First-principles data

Formula, System, Functional, Remark, Bond length between adsorbate F and surface Ta [Å], Vertical offset Δz from the highest non-H atom of the pre-adsorption surface [Å]
"distorted, bare (100) slab of cubic TaN", "F atom (bonded to Ta of the surface) of adsorbed atomic F, coverage 0.65 × 10¹⁴ cm⁻²", r²SCAN+rVV10, "the thin slab distorts; the surface is metastable, as it has a lower form", 1.91, 1.4